Simulation summary

the Mo Σ11(113) grain boundary with C at interstitial site 2 was studied in PET-MAD (a learned potential), where its mean segregation energy ΔE_seg per point defect equals -1.81 eV, its grain boundary energy per unit area equals 0.888 J m-2 and its grain boundary expansion equals 0.315 Å.